Computed values

| compound | symmetry | system | method | average volume per atom [Å³ per atom] |
|---|---|---|---|---|
| BaSrZnWO6 | I-4 | NSP calculation | DFT-HSE06 | 13.0 |